Computed values

TaVC$_{2}$ (10$\bar{1}$0) [R$\bar{3}$m], slab thickness = 5.2 Å by PBE (remark: doubtful: it includes the strain energy of another functional's geometry) => specific surface energy 3.31 J/m2
AgCu2Sn [P-6m2], (11-20) surface, 4.1 Å film by rev-vdW-DF2 (remark: doubtful: it includes the strain energy of another functional's geometry) => specific surface energy 0.95 J/m2
C40 NbSi$_{2}$ (0001), slab thickness = 6.6 Å by PET-OMAD-S (machine-learned potential) => specific surface energy 2.13 J/m2
vacancy-ordered double perovskite Rb2SnBr6 [Fm-3m], (111) surface, 12.7 Å film by PET-OMAD-S (machine-learned potential) => specific surface energy 0.04 J/m2
FeCo (10$\bar{1}$0) [R$\bar{3}$m], slab thickness = 5.0 Å by PBE (remark: doubtful: it includes the strain energy of another functional's geometry) => specific surface energy 2.77 J/m2
corundum-type In$_{2}$O$_{3}$ (10$\bar{1}$1), slab thickness = 6.9 Å by RPBE => specific surface energy 0.72 J/m2
ZrHfN$_{2}$ (010) [C2/m], slab thickness = 4.8 Å by PBE => specific surface energy 2.42 J/m2
Bi$_{2}$Li$_{3}$Na$_{3}$ (11$\bar{2}$0) [P$\bar{6}$m2], slab thickness = 13.0 Å by PBE => specific surface energy 0.30 J/m2
InAlAsBi (11$\bar{2}$0) [R3m], slab thickness = 11.2 Å by r2SCAN => specific surface energy 0.50 J/m2
ZrHfCo$_{4}$Si$_{4}$ (010) [C2/m], slab thickness = 7.5 Å by MACE-MPA-0 (machine-learned potential) => specific surface energy 2.37 J/m2
Cu$_{2}$Pt (001) [P2$_{1}$/m], slab thickness = 12.8 Å by WC (remark: doubtful: it includes the strain energy of another functional's geometry) => specific surface energy 1.52 J/m2
NbTa$_{2}$Ge$_{6}$ (001) [C222], slab thickness = 13.6 Å by PET-OMAD-S (machine-learned potential) => specific surface energy 1.75 J/m2
Tl$_{2}$Ba (10$\bar{1}$0) [P6$_{3}$/mmc], slab thickness = 9.1 Å by PET-OMat-S (machine-learned potential) => specific surface energy 0.60 J/m2
SnTiTe$_{4}$ (110) [Imma], slab thickness = 5.7 Å by PBE => specific surface energy 0.14 J/m2
alpha-Ti [P63/mmc], (0001) surface, 15.8 Å film by CHGNet 0.3.0 (machine-learned potential) => specific surface energy 0.62 J/m2 [measured: Ti (P63/mmc): mean surface energy = 1.7 J/m²]
Ta$_{3}$CN$_{2}$ (010) [Amm2], slab thickness = 4.6 Å by PBEsol => specific surface energy 3.55 J/m2